According to r²SCAN molecular dynamics, one impact of a neutral 25 eV Ar atom on fluorinated monoclinic HfO2(-111), with 18.3 F per nm² (incident at 55° from the normal, on a line that passes 1.61 Å from F 1.2 Å above the top and 1.79 Å from F 0.3 Å above the top, slab at 0 K) (remark: not checked against measurements; one trajectory, not a mean) has an E_kin(reflected Ar) of 6.07 eV, an energy ratio E_1/E_0 of the scattered Ar projectile of 24.3 %, an outgoing angle of the reflected argon atom with respect to the surface normal of 16 deg and a θ_scat of reflected Ar (measured from the incident direction) of 116 deg.